When AlP (F-43m) is measured, the density is 2.42 g/cm³. NiAs-type AlP was studied in r²SCAN, where its lattice constant a equals 3.597 Å, its lattice constant c equals 5.707 Å, its density equals 3.009 g/cm³, its mean distance to the nearest neighbour equals 2.520 Å, its shortest distance from Al to its first shell of neighbours equals 2.520 Å and its longest distance from Al to its first shell of neighbours equals 2.520 Å. Within r²SCAN, hexagonal TiPdAl (space group No. 194) is found to have a lattice constant a of 4.453 Å, a lattice constant c of 5.313 Å, a density of 6.596 g/cm³ and a mean distance to the nearest neighbour of 2.600 Å.